Ge dangling bond back-bonded to three Ge atoms near the GeO2/Ge(001) interface (model 2), 0.0 Å into the Ge from interface 2 by HISS (remark: one site in one model; shallow levels aren't counted) → energetically favored charge state with EF at the VBM of germanium 0.00 e, equilibrium charge state at EF = EC in Ge -1 e